BaZnCm2S5 (I4/mcm, tetragonal) by DFT-r2SCAN -> me* (∥ ab) 0.49 m_0, electron effective mass me* along the c direction 1.5 m_0
Ba16Re6O37 (C2/m, monoclinic) by DFT-r2SCAN -> b-axis electron effective mass 0.69 m_0, electron effective mass along the a axis 1.2 m_0
CsSbSiS4 (P2_1/m, monoclinic) by r²SCAN+rVV10 -> electron effective mass along the a axis 0.30 m_0, b-axis electron effective mass 0.68 m_0, me* (⊥ ab) 5.5 m_0
Na3Pr(BO3)2 (P2_1/c, monoclinic) by DFT-r2SCAN -> electron mass 8° off the ab-plane normal 0.53 m_0, electron effective mass in a direction tilted 8 degrees from the a axis 0.56 m_0, b-axis electron effective mass 0.59 m_0
CsNaPdH2 (I4mm) by DFT-r2SCAN -> me* (∥ ab) 0.27 m_0, electron effective mass me* along the c direction 7.0 m_0
LiTi2Cl6 (C2/m, monoclinic) by r²SCAN+U+rVV10 -> electron eff. mass (5° off the (100) normal) 6.3 m_0, b-axis electron effective mass 29 m_0
CsAgScCl6 (C2, monoclinic) by r²SCAN+rVV10 -> electron effective mass along a direction 7° from [101] 5.1 m_0, b-axis electron effective mass 7.5 m_0, effective mass of electrons in the [10−1] direction 24 m_0
Ba2Mn(AsO4)2 (P-1) by r²SCAN+U -> electron effective mass along a direction 10° from [110] 0.41 m_0, electron effective mass along a direction 3° from [1−10] 0.52 m_0, electron mass 9° off the ab-plane normal 0.54 m_0
YCuSe2 (P2_1/c, monoclinic) by DFT-r2SCAN -> electron effective mass along a direction 13° from [101] 0.24 m_0, b-axis electron effective mass 0.30 m_0, electron effective mass along a direction 17° from [10−1] 1.2 m_0
RbIO2F2 (Pca21) by DFT-r2SCAN -> electron effective mass along the a axis 1.0 m_0, electron effective mass me* along the c direction 1.6 m_0, b-axis electron effective mass 4.7 m_0
C6H6CuN2O4 (C2/c, monoclinic) by r²SCAN+rVV10 -> b-axis electron effective mass 46 m_0
AlH2Cl3 (Cmcm) by r²SCAN+rVV10 -> electron effective mass me* along the c direction 0.50 m_0, electron effective mass along the a axis 0.80 m_0, b-axis electron effective mass 4.1 m_0
ZnMnP2O7 (P-1, triclinic) by r²SCAN+U -> electron effective mass along a direction 14° from [1−1−1] 0.46 m_0, electron effective mass in a direction tilted 9 degrees from the a axis 0.47 m_0, electron effective mass along a direction 6° from [01−1] 0.49 m_0
C8H5F (P2_1, monoclinic) by r²SCAN+rVV10 -> electron eff. mass (4° off the (100) normal) 2.9 m_0, b-axis electron effective mass 8.7 m_0, conduction-band effective mass at 4° from the c axis 9.7 m_0
C34H32N2O4 (P-1, triclinic) by r²SCAN+rVV10 -> electron effective mass along the a axis 5.7 m_0, conduction-band effective mass at 11° from the c axis 14 m_0
KCeSe2 (R-3m) by r²SCAN+rVV10 -> me* (∥ ab) 12 m_0, electron effective mass me* along the c direction 40 m_0